Measurements on IrLaSi (IrLaSi (ZrOS) type, P213) find a band gap of 0 eV (a metal, no gap). According to hybrid DFT (HSE06), IrLaSi [No. 129] has a computed smallest direct gap of 0.65 eV, a computed band gap including spin-orbit coupling of 0.50 eV and a computed minimum direct band gap with spin-orbit coupling of 0.65 eV.